## TiSi15C16 (P3m1), (0001) surface
r2SCAN results
remark: may be polar
surface energy γ: 3.75 J/m^2

## LiBTeO5 (No. 9), (110) facet
r2SCAN results
surface energy γ: 0.55 J/m^2

## Sc3In(AsO4)4 (No. 115), (112) facet
r2SCAN results
surface energy γ: 1.55 J/m^2

## Sc4RhSn4 (C2/m), (10-1) surface
r2SCAN results
surface energy γ: 0.97 J/m^2

## lanthanum sesquicarbide (No. 220), (310) facet
r2SCAN results
surface energy γ: 0.86 J/m^2

## epsilon-Cu3Sn (No. 59), (100) facet
r²SCAN+rVV10 results
surface energy γ: 1.25 J/m^2

## HfNi2Si2 (No. 139), (103) facet, spin-restricted
r2SCAN results
surface energy γ: 1.79 J/m^2

## LaYCdSe4 (Imma), (110) surface
r²SCAN+rVV10 results
remark: may be polar
surface energy γ: 0.66 J/m^2

## Ti2TaC2N (No. 164), (01-13) facet
r2SCAN results
surface energy γ: 2.01 J/m^2

## Zr16Al4C13S7 (No. 156), (0001) facet
r2SCAN results
surface energy γ: 0.04 J/m^2

## LiPdAl2 (No. 225), (331) facet
r2SCAN results
surface energy γ: 1.23 J/m^2

## La4Pt6O19 (No. 201), (100) facet
r2SCAN results
surface energy γ: 1.16 J/m^2

## V3WRe5Al (I4/mmm), (101) surface
r2SCAN results
surface energy γ: 3.53 J/m^2

## CuV4S8 (No. 216), (210) facet
r2SCAN results
surface energy γ: 0.42 J/m^2

## YCu8 (No. 71), (100) facet
r2SCAN results
surface energy γ: 1.58 J/m^2

## Ba2BiInO6 (Fm-3m), (311) surface
r2SCAN results
surface energy γ: 1.09 J/m^2